DFT results

formula  symmetry  case  functional  remark  result
cubic ZnS  -  sodium–silver complex (NaZn–AgZn), ground-state configuration in each charge state  r²SCAN  the pair may not be bound; not checked against measurements  relaxation volume in charge state -2 with the Fermi level at the valence band maximum 19.2 Å³; Ω_rel for q = -2 with EF at the conduction-band minimum 0.5 Å³; lowest (most negative or least positive) strain derivative of the formation energy among defect orientations, (001) biaxial tension, charge state -2, Fermi level at the valence band maximum -84 meV/%; (dE_f/dε_∥)_max over orientations, (001) biaxial strain, tension positive, q = -2, EF = E_VBM -60 meV/%; dE_f/dε for uniaxial stress ∥ [110] (ε > 0 in tension, q = -2, EF = E_VBM, min. over orientations) -44 meV/%; upper limit over orientations of the formation energy vs. tensile strain slope, uniaxial stress along [110], charge -2, Fermi energy at the valence band edge -21 meV/%
InAl3As4  P-43m  W on In's site, an ordered alloy  r2SCAN with HSE06 band edges  such peaks were too low in GaN  free-to-bound emission peak (radiative hole capture, initial q = 0) 1.20 eV
bare Ir(111)  -  ordered monolayer of the sulfonic acid C12H26O3S (R-SO3H → RSO3* + ½ H2, R = dodecyl), 5.24 molecules per nm², 1 per cell  rev-vdW-DF2  not checked against measurements  Φ_bare 5.79 eV
amorphous oxide with a metal composition of In:Ga:Zn = 1:1:2  -  Ga atom (bonded to 4 O; 3.59 Å from the defect) at interstitial H (charge -1; as H on metal; nearest metals Ga at 1.6 Å, In at 2.2 Å, Zn at 2.6 Å, Zn at 2.7 Å and Ga at 3.6 Å)  r²SCAN  such values missed their lab check; a learned potential made the glass; usually not the lowest form at this charge; includes a lasting rearrangement of the glass  gallium-71 quadrupolar coupling C_Q -10.6 MHz; ηQ 0.49
amorphous HfO2 surface with F at an areal density of 6.7 atoms/nm²  -  Xe atom (bonded to 2 F) of intact adsorbed XeF2, at a coverage of 0.84/nm²  r2SCAN+rVV10  one small patch, and a learned potential made the glass; the surface is metastable, as it has a lower form; at best metastable, as a reacted form is lower  length of the shortest xenon–fluorine bond 1.95 Å; longest Xe-F bond distance 2.10 Å; height above the topmost non-hydrogen atom of the adsorbate-free surface 0.9 Å
CuAu-I ordered In0.5Ga0.5As  -  carbon–carbon complex (CAs–CAs), In and Ga in alternate (001) planes (the real alloy is mostly random), charge +2, C1 symmetry, local vibrational mode: the 3rd highest of 4 found about its light atoms  RPBE at r2SCAN's lattice  -  harmonic vibrational frequency (64-site supercell, single k-point) 298 cm^-1
vacuum-separated Hf0.5Zr0.5O2 (101) slab containing 12 cation planes and constructed from the non-centrosymmetric orthorhombic structure (space group Pca2_1)  -  polar axis [001], Hf planes alternating with Zr planes, 1×2 cell, 1 × (O²⁻ adsorbed on the + face, O²⁻ removed from the − face) per 74 Å² cell  PBEsol on r2SCAN+rVV10 geometries  not checked against measurements; the bare film is only metastable  formation energy per surface charge pair, referenced to the bare film (negative values are favorable) -2.233 eV
β-ZrF4 (100) facet  -  reaction Zr* + 4 F* + 2 H2O(g) → Zr vacancy + ZrF2(OH)2(g) + 2 HF(g) at a top Zr atom (originally bonded to 6 F), 1.54 nm² surface cell  rev-vdW-DF2//r2SCAN+rVV10  r2SCAN+rVV10 missed its lab check on which materials etch  energy change of the overall reaction per etched atom 3.62 eV